Computed values

Formula & Space group & System & Method & Result \\
\hline
monoclinic Ag$_{5}$ScF$_{8}$ & C2, monoclinic & - & r²SCAN & nearest-neighbour bond length d(Sc–F) 2.01 Å; nearest-neighbour bond length d(Ag–F) 2.28 Å \\
CN & Pnnm & at 600 K & r²SCAN & phonon frequency below which 50% of the heat is carried 362 1/cm; phonon frequency below which 90% of the heat is carried 790 1/cm \\